At the r2SCAN+U, with HSE06's ε∞ level, Zr15VO32 (space group P1) shows a frequency of the highest optical mode at the Γ point (LO–TO splitting included) of 820 cm^-1 and a static birefringence of 0.593.
At the r2SCAN, with HSE06's ε∞ level, LiLa2FeO6 (space group R-3) shows a frequency of the highest optical mode at the Γ point (LO–TO splitting included) of 702 cm^-1 and a static birefringence of 0.702.
According to r2SCAN, with HSE06's ε∞, perovskite gadolinium scandium oxide has a frequency of the highest optical mode at the Γ point (LO–TO splitting included) of 697 cm^-1.
According to r2SCAN, with HSE06's ε∞, Ca11Fe2N10 (space group Cm) has a frequency of the highest optical mode at the Γ point (LO–TO splitting included) of 831 cm^-1.
According to r2SCAN, with HSE06's ε∞, Zn₃MnS₄ (space group I-42m) has a frequency of the highest optical mode at the Γ point (LO–TO splitting included) of 345 cm^-1.
At the r2SCAN, with HSE06's ε∞ level, hexagonal gadolinium indate shows a frequency of the highest optical mode at the Γ point (LO–TO splitting included) of 645 cm^-1.
At the r2SCAN+U, with HSE06's ε∞ level, Y3WO7 (space group Cmcm) shows a frequency of the highest optical mode at the Γ point (LO–TO splitting included) of 836 cm^-1 and a largest principal refractive index of 2.07.
According to r2SCAN+U, with HSE06's ε∞, triclinic cupric tungstate (space group P-1) has a frequency of the highest optical mode at the Γ point (LO–TO splitting included) of 954 cm^-1 and a largest principal refractive index of 2.31.
At the r2SCAN+U, with HSE06's ε∞ level, Li₄Ni₃Sn(PO₄)₄ (space group Pm) shows a frequency of the highest optical mode at the Γ point (LO–TO splitting included) of 1170 cm^-1 and a static birefringence of 0.821.
According to r2SCAN, with HSE06's ε∞, Nd₃FeO₆ (space group Cmc2₁) has a frequency of the highest optical mode at the Γ point (LO–TO splitting included) of 655 cm^-1 and a static birefringence of 0.085.
According to r2SCAN, with PBEsol+U's ε∞, MgMnTe₂ (space group P-4m2) has a frequency of the highest optical mode at the Γ point (LO–TO splitting included) of 287 cm^-1.
At the r2SCAN, with HSE06's ε∞ level, Ca₂InRuO₆ (space group C2/m) shows a frequency of the highest optical mode at the Γ point (LO–TO splitting included) of 774 cm^-1 and a static birefringence of 2.67.
According to r2SCAN, with HSE06's ε∞, SrLaMnNbO₆ (space group P2₁) has a frequency of the highest optical mode at the Γ point (LO–TO splitting included) of 733 cm^-1 and a static birefringence of 0.34.
At the r2SCAN+U, with HSE06's ε∞ level, GdTiSbO₆ (space group P312) shows a frequency of the highest optical mode at the Γ point (LO–TO splitting included) of 738 cm^-1 and a largest principal refractive index of 2.07.
According to r2SCAN+U, with HSE06's ε∞, iron monoxide (space group C2/c) has a frequency of the highest optical mode at the Γ point (LO–TO splitting included) of 601 cm^-1 and a largest principal refractive index of 2.25.
According to r2SCAN, with HSE06's ε∞, Gd₃ScO₆ (space group Cmc2₁) has a frequency of the highest optical mode at the Γ point (LO–TO splitting included) of 684 cm^-1 and a static birefringence of 0.38.